First-principles data

r2SCAN run on monoclinic Ba2SiSe4 (P2_1/m, monoclinic), (001) surface plane finished: surface energy = 0.36 J/m2
HSE06 run on 2H-molybdenum disulfide finished: calculated band gap = 1.47 eV
r²SCAN+rVV10 run on orthorhombic Rb2AuSb (Cmcm, orthorhombic) finished: net magnetic moment μ = 0.00 μB/atom
r2SCAN run on Cu2Mo3Se4 (P-1), (010) surface finished: workfunction = 5.09 eV
r2SCAN run on ScHfN (P3m1) finished: formation enthalpy = -1.36 eV atom⁻¹
r²SCAN+rVV10 run on hexagonal Li2CuP (P6_3/mmc, hexagonal), (0001) surface plane finished: workfunction = 1.65 eV
r2SCAN run on orthorhombic AgZnInTe3 (C222_1, orthorhombic) finished: formation enthalpy = -0.43 eV atom⁻¹
r2SCAN run on cubic ZrPd6Bi (Fm-3m, cubic), (110) surface plane finished: surface energy = 1.40 J/m2
RPBE run on hexagonal Y3Co8Sn4 (P6_3mc, hexagonal), (10-10) surface plane finished: DFT (RPBE) adsorption energy for O* = -2.316 eV
r2SCAN run on orthorhombic AuZnAl (Fddd, orthorhombic), (100) surface plane finished: surface energy = 1.11 J/m2
r2SCAN run on rhombohedral Mg2Pt3Ga (R-3m, rhombohedral) finished: formation enthalpy = -0.81 eV atom⁻¹
a learned potential run on tetragonal CuZn2AlSe4 (I-42m, tetragonal), pair: Cu Zn finished: lowest two-atom swap energy from a machine-learned potential (MLIP-relaxed cells, no DFT relaxation) = 0.32 eV, machine-learned potential energy difference, lowest competing ordering minus the given structure, in cells relaxed by that potential and not by DFT (smallest cells, or any size if clearly below that structure) = 3 meV per atom